First-principles data

With TPSS, we obtain for AlInO3 in Cm, monoclinic a calculated band-gap energy of 2.14 eV.

With MACE-MPA-0 (machine-learned potential), we obtain for NiCoFe2 in Pmmm, orthorhombic a compression modulus of 147 GPa.

Calculations on Al3Ag in R-3m, rhombohedral with PBEsol yield a lattice constant a of 2.873 Å, a cell parameter along the c axis of 27.30 Å, a D_calc of 4.820 g/cc, a ⟨d_NN⟩ of 2.807 Å and a minimum interatomic distance of 2.799 Å.

Calculations on a neutral N vacancy (site 2 of 6) in YScIn2Al2N6 in P3m1 (36-atom cell) with PBEsol (remark: doubtful) yield a total magnetic moment per cell of 0.191 Bohr magnetons and a max. atomic spin moment m_s of 0.009 Bohr magnetons.

Calculations on the (100) surface of AlGa4As4Sb in Imm2, orthorhombic (film thickness 4.1 Å) with PBE yield an electron affinity (EA) of 3.87 eV.

With PBEsol, we obtain for the (001) surface of CuAl2 in Immm, orthorhombic (film thickness 4.1 Å) a D(E) averaged from about 0.2 eV below to about 0.2 eV above E_F of 0.389 states/eV per atom.

With optB88-vdW, we obtain for the (11-20) surface of Zn5S4Se in R3m, rhombohedral (film thickness 5.7 Å) (remark: doubtful: it includes the strain energy of another functional's geometry) a surface formation energy of 0.60 J m-2.

With PBEsol, we obtain for N_C (site 3 of 5) in Ti2Si3C5 in R3m, rhombohedral (doped with 20% nitrogen) a lattice constant a of 3.142 Å, a cell parameter along the c axis of 39.01 Å, an average bond length at the dopant site (4 nearest neighbors) of 1.931 Å and a change in cell volume per atom of -1.879 %.

With PBE, we obtain for Hg2CdTe3 in Imm2, orthorhombic (remark: doubtful: it includes the strain energy of another functional's geometry) a formation energy per atom of -0.24 eV atom⁻¹.

Calculations on Ru_Co in Co4NbTi in F-43m, cubic (1 of 16 replaced) with AM05 yield a D(E) averaged from about 0.4 eV below to about 0.4 eV above E_F of 1.529 states/eV per atom, a spin polarization near the Fermi level of -9.08 % and a max. atomic spin moment m_s of 0.440 Bohr magnetons.

Calculations on IrCo3 in Pmm2, orthorhombic with RPBE (remark: doubtful: it includes the strain energy of another functional's geometry) yield a formation energy per atom of 0.02 eV atom⁻¹.

With LDA, we obtain for In_Sb^{0} (site 2 of 7) in GaIn6Sb7 in R3m, rhombohedral (42-atom simulation cell, with respect to the elemental phases) (remark: doubtful: it includes the strain energy of another functional's geometry) a ΔE_f of 1.27 eV.